DFT results

Calculations on the band of the C-C stretch of CH bonded to two C and Hf (the lower in wavenumber of 2 such; one mode per cell) at the reacting site after the step O-H* + Hf(MeCp)2Me(OMe) → O-Hf(MeCp)Me(OMe)* + MeCpH on low-cristobalite SiO2(101) (single-silanol coverage: 4.9 nm⁻²) (simulation cell of 1.6 nm²) with DFT-PBEsol (remark: not checked against measurements; the product may have lower forms) yield an absolute IR intensity A per cell (E-field perpendicular to the surface) of 1.1 km/mol. With DFT-PBEsol, we obtain for the band of the rock of CH3 bonded to Si (mixed with the antisymmetric Si-C stretch of CH3 bonded to Si; the 2nd highest in wavenumber of 3 such; 2 modes per cell) at the reacting site after the step O-H* + SiMe3(NMe2) → O-SiMe3* + HNMe2 on β-Si3N4(0001) with OH and NH coverages of 6.0 and 6.0 nm⁻² (simulation cell of 1.5 nm²) (remark: not checked against measurements; the product may have lower forms; rough, from few k-points) an in-plane infrared intensity Ix + Iy per cell of 88 km/mol. Calculations on the band of the Ge-B stretch of BH2 bonded to two Ge (the higher in wavenumber of 2 such; one mode per cell) at the reacting site after the step BH3(g) → BH2* + H* (at the two atoms of one dimer (bare Ge and bare Ge)) on clean Si(001)-(2×1) surface (simulation cell of 2.4 nm²) with DFT-PBEsol (remark: not checked against measurements; the product may have lower forms) yield an absolute IR intensity A per cell (E-field perpendicular to the surface) of 0.4 km/mol.